First-principles data

[DFT (r2SCAN)] NaSbSe2 (R-3m): average volume per atom = 26 Å3/atom